According to r2SCAN+U, CeMn(PO4)2 (P-3m1) has a minimum phosphorus–oxygen bond distance d_min of 1.53 angstrom, a minimum manganese–oxygen bond distance d_min of 2.14 angstrom and a minimum cerium–oxygen bond distance d_min of 2.40 angstrom.
At the r2SCAN level, SrPbU2O8 (R-3m) shows a minimum uranium–oxygen bond distance d_min of 1.97 angstrom, a minimum strontium–oxygen bond distance d_min of 2.53 angstrom and a minimum lead–oxygen bond distance d_min of 2.56 angstrom.
At the r2SCAN level, MgPtAl2 (Cmcm) shows a minimum platinum–aluminum bond distance d_min of 2.55 angstrom and a minimum magnesium–platinum bond distance d_min of 2.64 angstrom.
At the r2SCAN level, In13Sn3 (Amm2) shows a minimum indium–tin bond distance d_min of 3.12 angstrom, a nearest-neighbour Sn–Sn distance of 3.13 angstrom and a nearest-neighbour In–In distance of 3.15 angstrom.
According to r2SCAN, Co6CrTi5 (No. 65) has a minimum titanium–cobalt bond distance d_min of 2.54 angstrom and a minimum chromium–cobalt bond distance d_min of 2.59 angstrom.
At the r2SCAN level, GaCoNb (No. 189) shows a minimum cobalt–gallium bond distance d_min of 2.45 angstrom and a minimum niobium–cobalt bond distance d_min of 2.64 angstrom.
At the r2SCAN level, La3Pd2In3 (C2/m) shows a minimum palladium–indium bond distance d_min of 2.76 angstrom, a minimum lanthanum–palladium bond distance d_min of 2.85 angstrom, a minimum lanthanum–indium bond distance d_min of 3.33 angstrom and a nearest-neighbour In–In distance of 3.50 angstrom.
According to r2SCAN, Y3Ca3N5 (No. 2) has a minimum yttrium–nitrogen bond distance d_min of 2.21 angstrom and a minimum calcium–nitrogen bond distance d_min of 2.32 angstrom.
At the r2SCAN+rVV10 level, BiPrK2S4 (No. 10) shows a minimum bismuth–sulfur bond distance d_min of 2.85 angstrom, a minimum praseodymium–sulfur bond distance d_min of 2.87 angstrom and a minimum potassium–sulfur bond distance d_min of 3.17 angstrom.
According to r2SCAN, Au2Na2P2S6 (No. 5) has a minimum phosphorus–sulfur bond distance d_min of 1.99 angstrom, a minimum gold–sulfur bond distance d_min of 2.31 angstrom and a minimum sodium–sulfur bond distance d_min of 2.94 angstrom.
According to r2SCAN+rVV10, Er2Te5O13 (No. 2) has a minimum tellurium–oxygen bond distance d_min of 1.86 angstrom and a minimum erbium–oxygen bond distance d_min of 2.17 angstrom.
At the r2SCAN+U level, PaMnF6 (No. 148) shows a minimum manganese–fluorine bond distance d_min of 2.11 angstrom and a minimum protactinium–fluorine bond distance d_min of 2.20 angstrom.
According to r2SCAN+U, Mn3(AsO4)2 (P21/c) has a minimum arsenic–oxygen bond distance d_min of 1.68 angstrom and a minimum manganese–oxygen bond distance d_min of 1.99 angstrom.
According to r2SCAN, Zn4Pt3RhLa2 (No. 115) has a minimum platinum–zinc bond distance d_min of 2.49 angstrom, a minimum rhodium–zinc bond distance d_min of 2.51 angstrom and a minimum lanthanum–zinc bond distance d_min of 3.25 angstrom.
At the r2SCAN level, Tc2Am5O12 (No. 12) shows a minimum technetium–oxygen bond distance d_min of 1.97 angstrom and a minimum americium–oxygen bond distance d_min of 2.31 angstrom.
At the r2SCAN level, AlPd4Ti3 (No. 51) shows a minimum titanium–palladium bond distance d_min of 2.70 angstrom and a minimum palladium–aluminum bond distance d_min of 2.73 angstrom.